Task: estimate the TASK result for a Ni_Cu center in YCuOSe in P4/nmm (1 out of 8).
Answer: net spin moment of the cell 1 μB and largest spin moment on one atom 0.772 μB

Task: estimate the r2SCAN meta-GGA result for a V_As (q = 0) center in BaMgAsH in P4/nmm (32-atom host supercell).
Answer: net spin moment of the cell 1.001 μB and largest spin moment on one atom 0.022 μB

Q: What does HSEsol give for a Li_i (q = 0) center in NaAcTe2 in R-3m (28-atom host supercell) (remark: doubtful)?
A: The net spin moment of the cell is 1 μB.

Task: estimate the r2SCAN meta-GGA result for an As_Te center (5-fold site) in Na2PtTe2 in Cmc21 (1 out of 12).
Answer: net spin moment of the cell 1 μB and largest spin moment on one atom 0.278 μB